Relaxed structures from a DFT study of the etch step ClF3(g) → Cl (on 2 O) + 3 F (each on 1 Ti) (ClF3 breaking its Cl-F bond) on bare tetragonal SrTiO3(001), TiO2-ended

They can include metastable forms and reference structures, such as a clean host or a free molecule. Learned potentials proposed many of the starting structures, and made any amorphous part.

A slab (ClF3O64Sr16Ti24), relaxed in r2SCAN+rVV10 with the first 40 atoms held:
108
Lattice="11.0046 0 0 0 11.0046 0 0 0 25" pbc="T T F"
O 1.368 1.44 6.019
O 4.113 1.425 6.011
O 6.871 1.44 6.019
O 9.615 1.425 6.011
O 1.376 4.192 6.007
O 4.133 4.176 6
O 6.878 4.192 6.007
O 9.636 4.176 6
O 1.368 6.943 6.019
O 4.113 6.928 6.011
O 6.871 6.943 6.019
O 9.615 6.928 6.011
O 1.376 9.694 6.007
O 4.133 9.679 6
O 6.878 9.694 6.007
O 9.636 9.679 6
Ti 2.747 2.672 6.094
Ti 8.249 2.672 6.094
Ti 5.495 5.42 6.092
Ti 10.997 5.42 6.092
Ti 2.747 8.175 6.094
Ti 8.249 8.175 6.094
Ti 5.495 10.922 6.092
Ti 10.997 10.922 6.092
Sr -0.001 2.709 7.84
Sr 5.502 2.709 7.84
Sr 2.739 5.46 7.839
Sr 8.241 5.46 7.839
Sr -0.001 8.211 7.84
Sr 5.502 8.211 7.84
Sr 2.739 10.963 7.839
Sr 8.241 10.963 7.839
O 5.492 0.015 7.94
O 10.994 0.015 7.94
O 2.755 2.787 7.94
O 8.258 2.787 7.94
O 5.492 5.518 7.94
O 10.994 5.518 7.94
O 2.755 8.29 7.94
O 8.258 8.29 7.94
O 1.461 1.298 9.814
O 6.968 6.82 9.779
O 6.964 1.322 9.856
O 4.231 1.467 9.893
O 9.709 1.472 9.903
Ti 8.234 2.692 9.882
O 1.306 4.079 9.905
O 6.815 4.083 9.907
O 9.562 4.219 9.921
Ti 5.475 5.471 9.879
Ti 10.967 5.458 9.88
O 1.458 6.815 9.86
O 4.212 6.977 9.868
O 9.713 6.973 9.892
Ti 2.71 8.203 9.876
Ti 8.202 8.207 9.876
O 1.313 9.557 9.905
O 6.822 9.576 9.888
O 4.06 9.725 9.941
Ti 5.447 10.991 9.879
Ti 2.692 2.691 10.002
O 4.077 4.227 10.015
O 9.572 9.716 10.024
Ti 10.994 10.977 9.976
O 5.568 0.022 11.839
O 8.236 2.725 11.841
O 0.021 5.541 11.844
O 5.647 5.686 11.839
O 8.121 8.112 11.849
O 2.752 8.195 11.837
Sr 2.713 0.002 11.931
Sr 8.193 0.009 11.891
O 0.15 0.115 11.891
O 2.64 2.612 11.865
Sr 5.47 2.757 11.876
Sr 10.983 2.752 11.927
Sr 2.691 5.491 11.892
Sr 8.246 5.469 11.874
Sr 10.966 8.232 11.875
Sr 5.422 8.32 11.853
O 4.18 4.222 13.554
O 9.563 9.593 13.585
Ti 5.403 0.044 13.68
O 4.213 1.444 13.669
O 9.745 1.365 13.718
Ti 8.154 2.758 13.684
O 1.41 4.032 13.712
O 6.894 4.09 13.732
O 9.664 4.129 13.748
Ti 10.91 5.512 13.688
Ti 5.52 5.644 13.659
Ti 2.647 8.237 13.673
Ti 8.107 8.224 13.673
O 1.36 9.568 13.698
O 4.119 9.693 13.733
O 6.966 1.337 13.818
O 1.46 6.826 13.806
O 4.219 6.92 13.781
O 9.697 6.881 13.768
O 6.876 9.563 13.763
Ti 10.758 10.86 13.861
Ti 2.916 3.027 14.001
O 6.96 6.806 13.972
O 1.728 1.125 14.523
F 3.043 3.101 15.791
F 10.879 10.851 15.771
Cl 1.964 0.434 15.887
F 3.612 0.501 16.184
